Calculated properties

Formula; Symmetry; Case; Method; Remark; Local moment on the Ag atom (charge 0, in its PAW sphere) [μB]; Local moment on the Ag atom (charge -1, in its PAW sphere) [μB]
YAl3N4; Cm; Ag on Al's site, an ordered alloy, on the 2a site with 4 N neighbours at a mean 1.96 Å; DFT (r2SCAN); the spin is unsure; 0.22; 0.16